With HSE06, we obtain for Sn3Ge12Si (R3m) (+1.6% biaxial strain in the (0001) plane, other dimensions held) a computed band-gap energy of 0.00 eV. With HSE06, we obtain for W6SeS3 (No. 38) a computed band-gap energy of 0.00 eV.